{"compound": "SiO2/Si(110) (model 2)", "system": "Si atom (bonded to 3 O at 1.63 to 1.65 Å; 0.0 Å from the defect's centre; 3.5 Å into the amorphous SiO2 from the interface) at a Si dangling bond (backed by three O) (charge 0; spin moment 1 μB; 3.5 Å into the amorphous SiO2 from the interface) in a stack", "method": "hybrid DFT (HSE06)", "remark": "one small model of the interface", "ground-state intrinsic atomic orbital charge q_IAO of Si [e]": 1.39}